First-principles data

compound; symmetry; case; measured; functional; result
tellurium dioxide; P2₁2₁2₁, no. 19; -; "TeO2 (P41212): cohesive energy 3.57 eV per atom (heats of formation); TeO2 (tetragonal, P41212): density 5.99 g/cm³ (298 K, X-ray density)"; r2SCAN+rVV10; "D_calc 5.83 g/cm3; E_compound − E_competing phases -60 meV atom⁻¹; atomization energy per atom 3.84 eV per atom"
BaGeSi₃Sr; Pnma, no. 62; -; -; DFT-r2SCAN; "D_calc 3.81 g/cm3; E_compound − E_competing phases 5 meV atom⁻¹; atomization energy per atom 4.10 eV per atom"
Pa2CuAu3; Fmmm; -; -; DFT-PBEsol; bulk modulus 154 GPa
AgRh₃V₂O₁₀ (silver rhodium vanadium oxide); R3̄m, no. 166; -; -; r2SCAN+rVV10; bulk modulus 100 GPa
La2Rh4Pb3; Cmce; (111) surface; -; r2SCAN+rVV10; surface energy σ 1.13 J m⁻²
CN₁₃Si₈SrY₃; P3, no. 143; -; -; DFT-HSE06; theoretical electronic band gap 4.38 eV
MnFe₃N₄ (manganese iron nitride); P4̄m2, no. 115; -; -; DFT-r2SCAN; energy of the lowest non-ferromagnetic order relative to the ferromagnetic state -238 meV per magnetic atom
Co₂ScAl₃O₈ (cobalt scandium aluminum oxide); P4₃32, no. 212; -; -; r2SCAN+U; V/N 10.1 Å³ per atom
AgBiMnO₆Te(102̄) surface; P2₁, no. 4; slab: large; -; the study of adsorption in HSE06 (starting from r2SCAN's structures); E_ads of CO (HSE06) -0.59 eV
CaSnTe₂ (calcium tin telluride); Cmcm, no. 63; -; -; the study of doping limits (r2SCAN+rVV10, against HSE06's band edges); p-type Fermi-level pinning energy above the valence-band maximum -0.52 eV
ZrSn2Se4; Pbam; -; -; DFT-HSE06; theoretical electronic band gap 1.01 eV
calcite-type indium borate; -; neutral O monovacancy; -; DFT-HSE06; ΔM_tot per vacancy 0.00 μB
HHf₁₂N₁₅; R3, no. 146; -; -; r2SCANh; magnetization M 0.00 μB per atom
In₃SeTe₄; R3̄m, no. 166; -; -; r2SCAN+rVV10; "modulus of elasticity in shear 5 GPa; E 15 GPa"
Ga₂S₂Sc₄Si₂SrY; Cmcm, no. 63; -; -; DFT-r2SCAN; "surface energy for the energetically favored orientation and termination 0.37 J m⁻²; work function of the most stable termination of the lowest-energy surface 2.19 eV"
Cl₃Mg₂S₂; C2, no. 5; -; -; DFT-r2SCAN; "D_calc 2.01 g/cm3; atomization energy per atom 3.44 eV per atom"
Ru-Zn-Sn compound Ru₂ZnSn; Fm3̄m, no. 225; (111) facet; -; DFT-PBEsol; surface energy σ 2.13 J m⁻²
Bi₂Ge₂O₇; Fd3̄m, no. 227; -; -; DFT-HSE06; theoretical electronic band gap 3.77 eV
LiCu₂Se₂ (lithium copper selenide); P4̄2₁m, no. 113; -; -; DFT-r2SCAN; "D_calc 5.44 g/cm3; E_compound − E_competing phases 11 meV atom⁻¹; atomization energy per atom 3.44 eV per atom; electronic density of states at the Fermi level N(E_F) 0.55 per eV per atom"
Ca₄NO₄Y; I4/m, no. 87; -; -; DFT-r2SCAN; theoretical electronic band gap 2.10 eV
CaLa₂PdO₆ (calcium lanthanum palladium oxide); P2₁/c, no. 14; -; -; DFT-r2SCAN; heat of formation -2.73 eV per atom
AsBi₃O₆; P1̄, no. 2; -; -; HSE06+D3; theoretical electronic band gap 3.39 eV
Al₃₁As₃₁CuI; R3m, no. 160; -; -; r2SCANh; heat of formation -0.62 eV per atom
Ba₄Ru₃O₁₀ (barium ruthenium oxide); Cmce, no. 64; -; -; DFT-r2SCAN; magnetization M 0.00 μB per atom